DFT results

calcium fluoride (CaF2) in Fm-3m, fluorite, sheared on the (001) plane in the [110] direction, all other stresses relaxed to zero | r²SCAN (remark: past the first instability in r2SCAN) | Ca-F bond length (most elongated bond of this type) under a shear strain of 21% 2.597 angstrom | Ca-F bond length (most elongated bond of this type) under a shear strain of 24.5% 2.660 angstrom | Ca-F bond length (most elongated bond of this type) under a shear strain of 26.1% 2.694 angstrom | Ca-F bond length (most elongated bond of this type) under a shear strain of 28% 2.734 angstrom | Ca-F bond length (most elongated bond of this type) under a shear strain of 31.5% 2.820 angstrom